Computed values

When tetragonal Al₂Se₂Te (space group I4₁md) is calculated with an optimally tuned hybrid (PBE-based), the optimally tuned short-range exact-exchange fraction is 41.3 % and the Wannier function spread (tuning orbital) is 2.90 Å².
We ran the study of doping limits (r2SCAN, against HSE06's band edges) on Cu2MgIn2S5 (space group Cm) and found that its n-type doping limit (E_CBM − EF) is 0.16 eV, its p-type doping limit relative to the valence band maximum is 0.15 eV and its lower of the n-type and p-type doping limits is 0.15 eV.
When the (100) surface plane of orthorhombic Fe₂Pt₃ (space group Fdd2) is calculated with DFT (r2SCAN) (remark: on (100), S next to Fe and Pt, H to Pt), the EFS(H₂S dissociation, adjacent fragments, r²SCAN) is -2.17 eV.
We ran DFT (r2SCAN) on tetragonal B₂FeMn₂ (space group P4/mbm) and found that its lowest antisite pair formation energy is 0.43 eV.
When Fᵢ in 9R-BaO₃Si is calculated with r2SCAN, against HSE06's band edges, the donor ionization energy ΔED from the conduction band edge is 3.50 eV, the acceptor level above the VBM is 1.81 eV and the deepest defect level measured from the nearest band edge is 1.81 eV.
We ran hybrid DFT (HSE06) on triclinic Ag₁₅Ga₁₆NaS₈Se₂₄ (space group P1) and found that its calculated fundamental gap including spin–orbit effects is 1.62 eV, its crystal density is 5.23 g/cm3 and its formation energy with respect to competing phases is 6 meV/atom.
When Mn2VSi (space group Fm-3m) is calculated with DFT (r2SCAN), the net spin moment is 0.25 μB per atom.
We ran r2SCAN+rVV10 on the (100) surface plane of orthorhombic LiO₃Sc₂ (space group Cmmm) and found that its specific surface energy is 1.29 J m-2.
We ran DFT (r2SCAN) on trigonal AlNi₃O₆ (space group P3̄m1) (remark: the magnetic order is undecided) and found that its largest atom-resolved magnetic moment is 1.62 μB, its saturation magnetization is 0.36 T, its modulus of the electron spin polarization P(EF) is 100 % and its magnetic energy difference ΔE = E_other − EFM (lowest-energy other order) is 1 meV per magnetic atom.
We ran DFT (r2SCAN) on neutral Vac_O in tetragonal O₄PbPd₂ (space group I4₁/a) (O-rich conditions) and found that its defect formation enthalpy ΔHf is 2.20 eV.
When the (100) surface plane of orthorhombic LiPdSr₃ (space group Pnma) is calculated with DFT (r2SCAN), the work function φ is 2.66 eV.
When the (112) surface plane of monoclinic Ca₂MoO₆Ta (space group P2₁/c) is calculated with DFT (r2SCAN), the specific surface energy is 1.51 J m-2.